Simulation summary

compound & symmetry & case & functional & remark & electron effective mass [m_e] \\
\hline
lanthanum copper oxysulfide (LaCuOS) & P4/nmm & - & DFT-LDA & - & 0.63 \\
La2YIn3S6 & C2/m & - & optB88-vdW & - & 0.80 \\
vacancy-ordered double perovskite Rb2SeBr6 & Fm-3m & - & PBEsol+D3 & - & 0.42 \\
Ba$_{3}$SiS & Imma & - & HSE & - & 0.39 \\
C$_{18}$H$_{8}$N$_{4}$O$_{2}$ & C2/m & under uniaxial strain of +2% in the [100] direction & rVV10 & doubtful & 1.32 \\
K$_{3}$AsP$_{2}$ & C2/c & - & DFT-LDA & - & 1.13 \\
ZnInSbTe & R3m & - & r²SCAN & - & 0.06 \\
ZnCN2 & R-3m & - & TM & - & 0.70 \\